Calculated properties

amorphous Zn50Sn38Ga12 oxide / r2SCAN+rVV10 (remark: a learned potential made the glass; this method failed its lab check; its conductivities tend to be low) / harmonic Allen-Feldman heat conductivity at 300 K: 0.839 W m-1 K-1 / thermal diffusivity a (T = 300 K): 0.318 mm²/s